According to r2SCAN meta-GGA, the (101) surface of Hf4SiP [P4/mcc] (6.0 Å film) has a WF of 3.35 eV.